With PBEsol ΔSCF on r2SCAN+rVV10 geometries, we obtain for a surface Mo atom (bonded to H and 10 Mo; level with the adsorbate-free surface's top heavy atom; one of 2 alike) beside reacted B2H6 (split into B2H5 (on Mo) and H (on Mo)) on pristine Mo(110) (coverage 0.89 per nm²) (remark: its lab check passed, but had no case like this; other products may be lower) a core-level Mo 3d5/2 binding energy (from the Fermi level, calibrated to one measured line) of 227.72 eV and a core-level Mo 3d5/2 binding-energy shift (relative to the substrate's own line) of -0.18 eV.

With a collision-limit estimate on ωB97M-V//PBE0-D3(BJ), we obtain for the gas-phase reaction YI → Y + I (remark: not checked against measurements) a log10 of an upper bound on the high-pressure rate constant in s⁻¹ (200 °C) of -23.0, a log10 of an upper bound on the high-pressure rate constant in s⁻¹ (300 °C) of -16.4 and a log10 of an upper bound on the high-pressure rate constant in s⁻¹ (400 °C) of -11.8.

With r2SCAN+rVV10//rev-vdW-DF2, we obtain for MoO(OH)Cl$_{2}$* → MoO$_{2}$Cl$_{2}$* + H* on the Si-terminated (10-11) surface of hexagonal MoSi$_{2}$ (remark: this method puts whole depositions too far uphill) a reaction energy (each species adsorbed separately) of -0.82 eV.

Calculations on CCC on Si-terminated NbSi$_{2}$(10-12) with rev-vdW-DF2 (remark: the surface itself rearranges) yield a shortest bond from adsorbate C to surface Si of 1.89 Å, a shortest bond from adsorbate C to surface Nb of 2.27 Å and a longest C-C bond length within the adsorbate of 1.37 Å.

With HSE06 (partly with r2SCAN force constants) + T-matrix and Boltzmann transport, we obtain for In on Zr's site in monoclinic ZrO2 [P21/c] (charge -1, no free-carrier scattering, 1e20 defects/cm³) (remark: the same calculation in r2SCAN missed its lab check on dopants that give free carriers; the host's anharmonic force constants fit less well than usual) a mean phonon-defect scattering rate from the mass change alone (1.5 THz) of 0.035 ns⁻¹, a mean phonon-defect scattering rate from the mass change alone (2 THz) of 0.13 ns⁻¹, a mean phonon-defect scattering rate from the mass change alone (3 THz) of 1.1 ns⁻¹, a mean phonon-defect scattering rate from the mass change alone (4 THz) of 4.5 ns⁻¹, a mean phonon-defect scattering rate from the mass change alone (6 THz) of 6.0 ns⁻¹ and a mean phonon-defect scattering rate from the mass change alone (8 THz) of 5.0 ns⁻¹.

Calculations on interstitial N at the Σ11 (113)[1-10] symmetric tilt grain boundary in L12 Al3Sc (1.81 solute atoms per nm²) with PBEsol + Landauer transport (remark: the same calculation in r2SCAN missed its lab check on pure metals' clean boundaries; may not be converged) yield a specific resistance added to the clean boundary's of 0 fΩ m², a specific resistance of 1.71 fΩ m², a mean electron reflection probability of 49.6 % and a Landauer conductance per area of 0.2898 ×10¹⁵ S/m².

With r2SCAN+rVV10, we obtain for a surface O atom (bonded to H and Si, and to Zr of the adsorbate; level with the adsorbate-free surface's top heavy atom) beside the adsorbed product of the step O-Zr(C5H5)(NMe2)2* + H → O-Zr(C5H5)(NMe2)* + HNMe2 (earlier: ZrCp(NMe2)3 binds at O-H and loses NMe2 as HNMe2) on (101)-oriented α-cristobalite SiO$_{2}$ with a single-silanol surface concentration of 4.9 × 10¹⁴ cm⁻² (coverage 0.61 per nm²) (remark: the product may have lower forms) a bond length O-H of 0.97 Å, a bond length O-Si of 1.67 Å and a bond length O-Zr (to the adsorbate) of 2.41 Å.

Calculations on a Mo atom (in Cl2MoO2; bonded to 2 O and 2 Cl, and to 2 Ru of the surface) of reacted MoO2Cl2 (split into Cl2MoO (on Al and Ru) and O (on Al and Ru)) on bare RuAl(110) (coverage 1.00 per nm²) with r2SCAN on r2SCAN+rVV10 geometries (remark: other products may be lower) yield a Bader charge of Mo (ground state) of 1.67 e, a Bader charge of Mo (with the core hole, counting its charge) of 1.24 e and an adsorbate's gain of Bader electrons with the core hole (which overstates the charge transfer) of 1.23.

With ωB97M-V/SMD//B3LYP-D4 with 12 explicit outer waters, we obtain for the displacement of 2 H$_{2}$O from aqueous [Al(H$_{2}$O)$_{6}$]³⁺ by one C$_{4}$H$_{2}$O$_{4}$²⁻ ion to form [Al(C$_{4}$H$_{2}$O$_{4}$)(H$_{2}$O)$_{4}$]⁺ (ligand, in any protonation state: maleate) (remark: this method missed its lab check; the method's mean absolute error on like measurements is 1.8 log units) a log10 of the binding constant at 25 °C of 6.9 and a standard Gibbs energy of reaction at 25 °C of -39.6 kJ/mol.

Calculations on the (32-52) twin boundary in WC-type WC with PBEsol + Landauer transport (remark: the same calculation in r2SCAN missed its lab check on pure metals' clean boundaries) yield a specific resistance of 5.08 fΩ m², a mean electron reflection probability of 60.9 % and a Landauer conductance per area of 0.1198 ×10¹⁵ S/m².

Calculations on H_i in a-In-Zn-O (In:Zn = 5:1) (174-atom sample no. 2, Fermi level at the conduction band minimum, against ½H2) with r2SCAN meta-GGA (remark: a learned potential made the glass; not checked against measurements) yield a formation energy at the most stable site (charge +1) of -1.70 eV and a formation energy at the most stable site (charge -1, counting only the hydride at -1) of 1.29 eV.

Calculations on the elementary step SiHCH$_{2}$CHCH$_{2}$* + * → CH$_{2}$CHCH$_{2}$* + SiH* on Si-terminated CoSi$_{2}$(111) with harmonic transition-state theory on RPBE//rev-vdW-DF2 yield a log10 of the forward rate constant in s⁻¹ (200 °C) of 7.6, a log10 of the forward rate constant in s⁻¹ (300 °C) of 8.8, a log10 of the forward rate constant in s⁻¹ (400 °C) of 9.6 and a log10 of the backward rate constant in s⁻¹ (300 °C, per site at unit coverages) of 6.7.